Calculated properties

formula; case; method; remark; result
amorphous InGaO_x (In/Ga = 2/1); "O atom (bonded to 4 In; 3.08 Å from the defect) at interstitial H (charge +1; as a hydroxyl; nearest metals In at 2.3 Å, In at 2.5 Å, In at 2.8 Å, In at 2.8 Å and In at 2.8 Å)"; DFT (r2SCAN); "not checked against measurements; a learned potential made the glass; without the cell's charged background, about 0.2 eV higher per unit of positive charge; with the core hole its sign may differ"; "initial-state oxygen 1s core-electron binding energy minus its mean value in the film without defects -0.11 eV; ΔEB(O 1s, initial state) with respect to the same site in the defect-free cell -0.01 eV"
additional N atom in a-Ta50Si20N30; ensemble average over cells; r²SCAN on a learned potential's geometries; "a learned potential made the glass; too high, as those sites weren't relaxed in DFT"; median ΔE of the other sites relative to the lowest-energy site 2.18 eV